Crystal & Space group & System & Functional & Average volume per atom [Å³ per atom] \\
\hline
tetragonal BeZnTe$_2$ & No. 115 & -0.75% uniaxial strain along [001] & WC & 24.8 \\